Calculated properties

We ran PBE+D3(BJ) on a C(As) center in GaAs [P3m1, #156] (substitution level 1/18) (remark: doubtful: it includes the strain energy of another functional's geometry) and found that its substitution energy E_sub is 2.51 eV.